vdW-DF2 predicts that MnPtCuAl [F-43m] (spins parallel) has a density of states within about 0.4 eV of the Fermi energy of 0.501 states/eV per atom, an electron spin polarization in an energy window around EF of -21.85 % and a highest spin magnetic moment among all atomic sites of 3.547 μ_B.
AM05 predicts that cubic Mo4Cr3WMn4Ga4 [P-43m, no. 215] has a density of states within about 0.4 eV of the Fermi energy of 0.857 states/eV per atom, an electron spin polarization in an energy window around EF of -39.80 % and a highest spin magnetic moment among all atomic sites of 1.278 μ_B.
MS-PBEl predicts that triclinic Mn2Pt3Pd3 intermetallic [P1, no. 1] has a density of states within about 0.4 eV of the Fermi energy of 0.821 states/eV per atom and a highest spin magnetic moment among all atomic sites of 3.800 μ_B.
rVV10 predicts that WTa2S2Se2Te2 [P3m1] has a density of states within about 0.4 eV of the Fermi energy of 0.616 states/eV per atom.
When Ba2FeF6 (I4/mmm) is measured, the ordered moment is 3.46 μB (for Fe, 4.2 K). PBEsol predicts that tetragonal barium iron fluoride Ba2FeF6 [I4/mmm, no. 139] (AFM stacking of FM (001) layers) has a density of states within about 0.4 eV of the Fermi energy of 0.369 states/eV per atom, a highest spin magnetic moment among all atomic sites of 3.527 μ_B and a relative energy vs. the run started from ferromagnetic order of -1.23 meV per Fe atom.
r²SCAN predicts that HfZr2CrC4 [P1] (P1 order) has a density of states within about 0.4 eV of the Fermi energy of 0.299 states/eV per atom, an electron spin polarization in an energy window around EF of 59.16 %, a highest spin magnetic moment among all atomic sites of 2.248 μ_B and an energy relative to the C2/m ordering of 31.54 meV atom⁻¹.
PBEsol gives Ta2Pt2S6TeSe [Cm] a density of states within about 0.4 eV of the Fermi energy of 0.363 states/eV per atom.
r2SCAN+SOC predicts that monoclinic SrCaPtCuAl4 [C2, no. 5] (C2 site ordering) has a density of states within about 0.4 eV of the Fermi energy of 0.395 states/eV per atom.
LDA gives Ga3Al5N7Sb [P3m1] a density of states within about 0.4 eV of the Fermi energy of 0.080 states/eV per atom.
PBEsol gives monoclinic InB5P3As3 [Cm, no. 8] (+3% [100]/[010] shear strain) a density of states within about 0.4 eV of the Fermi energy of 0.120 states/eV per atom, an E(ε) − E(0) of 3.297 meV atom⁻¹ and a τ_shear of 2.432 GPa.
r²SCAN gives tetragonal Ba4Zn6TlSiSn8 [I-42m, no. 121] (remark: doubtful) a density of states within about 0.4 eV of the Fermi energy of 0.246 states/eV per atom.
PBEsol+SOC gives tetragonal Fe14CoNi intermetallic [I4/mmm, no. 139] (+2% (001) biaxial strain) a density of states within about 0.4 eV of the Fermi energy of 0.938 states/eV per atom, a highest spin magnetic moment among all atomic sites of 2.457 μ_B and a max. abs. orbital moment on a single atom of 0.075 μ_B.
r²SCAN predicts that orthorhombic Sc6FeZn5 intermetallic [Immm, no. 71] has a density of states within about 0.4 eV of the Fermi energy of 0.618 states/eV per atom.
HSE06 predicts that orthorhombic Bi2SbS4 [Imma, no. 74] has a density of states within about 0.4 eV of the Fermi energy of 0.280 states/eV per atom.
r²SCAN gives orthorhombic hafnium chromium nitride HfCr2N [Amm2, no. 38] (remark: doubtful) a density of states within about 0.4 eV of the Fermi energy of 0.723 states/eV per atom, an electron spin polarization in an energy window around EF of 12.68 %, a highest spin magnetic moment among all atomic sites of 3.100 μ_B and an energy relative to the Cmmm ordering of 39.47 meV atom⁻¹.
revTPSS gives CrMoB8 [Pmn21] (at 8 GPa) a density of states within about 0.4 eV of the Fermi energy of 0.104 states/eV per atom.